Simulation summary

W2Si3O12 (P321); an optimally tuned hybrid (PBE-based, with a spin-orbit correction); min. direct gap minus Eg (optimally tuned hybrid DFT) 0.02 eV
Al4SbAs3 (Pmn21); an optimally tuned hybrid (PBE-based, with a spin-orbit correction); min. direct gap minus Eg (optimally tuned hybrid DFT) 0.00 eV
Cu12Ti5O16 (I23); an optimally tuned hybrid (PBE-based, with a spin-orbit correction); min. direct gap minus Eg (optimally tuned hybrid DFT) 0.19 eV
zinc-blende CdS (F-43m); an optimally tuned hybrid (PBE-based, with a spin-orbit correction); min. direct gap minus Eg (optimally tuned hybrid DFT) 0.00 eV
alpha′-Ga2S3 (Cc); an optimally tuned hybrid (PBE-based, with a spin-orbit correction); min. direct gap minus Eg (optimally tuned hybrid DFT) 0.00 eV
Bi2MgO6Ti (P21/c); an optimally tuned hybrid (PBE-based, with a spin-orbit correction); min. direct gap minus Eg (optimally tuned hybrid DFT) 0.21 eV
LiBO2 (Pna21); an optimally tuned hybrid (PBE-based); min. direct gap minus Eg (optimally tuned hybrid DFT) 0.31 eV; optimally tuned short-range exact-exchange fraction 35.8 %; second central moment of the Wannier function used in the tuning procedure 1.85 Å²
hexagonal InO3Y (P63cm); an optimally tuned hybrid (PBE-based, with a spin-orbit correction); min. direct gap minus Eg (optimally tuned hybrid DFT) 0.28 eV
MoO3 (Amm2); an optimally tuned hybrid (PBE-based, with a spin-orbit correction); min. direct gap minus Eg (optimally tuned hybrid DFT) 1.05 eV
wurtzite AsB (P63mc); an optimally tuned hybrid (PBE-based, with a spin-orbit correction); min. direct gap minus Eg (optimally tuned hybrid DFT) 1.17 eV
CCa2Mg2N4 (R-3m); an optimally tuned hybrid (PBE-based); min. direct gap minus Eg (optimally tuned hybrid DFT) 0.16 eV; optimally tuned short-range exact-exchange fraction 22.7 %; second central moment of the Wannier function used in the tuning procedure 1.81 Å²
As3I5In2Zn4 (Pmm2); an optimally tuned hybrid (PBE-based, with a spin-orbit correction); min. direct gap minus Eg (optimally tuned hybrid DFT) 0.00 eV